First-principles data

When CdZnTe2 [#8] is calculated with r2SCAN, the mean Te-site bond distance (CN = 4) is 2.747 Å.